First-principles data

orthorhombic SnTiSrBaO₆ (space group No. 47) by LDA (remark: doubtful) -> effective mass of electrons 1.64 m0
tetragonal intermetallic NbRuAl₂ (space group No. 119), (100) face, d_slab = 7.9 Å by PBE -> DOS within ~0.2 eV of EF 0.415 states/eV per atom
orthorhombic HgGeSe₂ (space group No. 31) by PBEsol -> directionally averaged hole effective mass (harmonic mean) 0.269 m0
rhombohedral ordered SnS₀.₅Se₀.₅ (space group No. 166), (11-20) face, d_slab = 8.3 Å by PBEsol -> mean nearest-neighbour (NN) spacing 2.670 Å, slab thickness between the outermost nuclei 6.343 Å, minimum interatomic distance 2.633 Å